Calculations on KPrSe2 (R-3m) with r2SCAN+rVV10 yield a formation energy from the elements of -2.03 eV atom⁻¹.

Calculations on ordered Sn0.5Ge0.5Te0.5Se0.5 (10-17) (P63mc) with r2SCAN yield a γ_surf of 0.30 J/m².

With r2SCAN+rVV10, we obtain for Li2MgSe4Sn (I-42m) a volume of 25.2 Å³ per atom.

Calculations on RhRuScTe2Zr (10-1) (P21/m) with r2SCAN (remark: on the Te side of (10−1), next to Rh and Sc) yield an EFS(CH4 dissociation, adjacent fragments, r²SCAN) of 0.13 eV.

Calculations on Ca3Fe2Hf2O12Si (I41/acd) with r2SCAN+U yield a modulus of rigidity of 68 GPa and a Young's modulus E of 174 GPa.

With r2SCAN, we obtain for AlGePd2 (P21) a theoretical density of 8.73 g/cm³, an energy relative to competing phases of 82 meV per atom, a cohesive energy (E_coh) of 4.51 eV atom⁻¹ and an electronic density of states at the Fermi level N(EF) of 0.33 per eV per atom.

Calculations on Mg63N48SnZn8 (P1) with r2SCAN yield a total magnetic moment per atom of 0.00 μB per atom.

With r2SCAN, we obtain for CrInS2 (P2/c) a modulus of rigidity of 32 GPa and a Young's modulus E of 82 GPa.